First-principles data

Compound & Space group & Method & Volume [Å³ per atom] \\
\hline
cubic Ce3Sn & #221 & LDA & 24.8 \\
Sn3GeO8 & P3m1 & MACE-MPA-0 (machine-learned potential) & 27.7 \\
orthorhombic Cd2MnVO6 & #63 & PBE+U & 16.1 \\
WSi2O6 & C222 & PET-OMat-S (machine-learned potential) & 16.2 \\